{"formula": "(101) surface of α-cristobalite SiO2 with 4.9 Q³ silanols/nm²", "case": "band of the Mo-H stretch of MoH bonded to two N and O (one mode per cell) at the reacting site after the step O-Mo(NMe2)3* → O-MoH(NMe2)2* + MeN=CH2 (earlier: Mo(NMe2)4 binds at O-H and loses NMe2 as HNMe2), 1.6 nm² supercell", "xc": "r2SCAN+rVV10", "remark": "the product may have lower forms", "mean length of the stretching bonds [Å]": 1.724, "Cartesian force constant between the bond's two atoms (along the bond) [eV/Å²]": 11.9}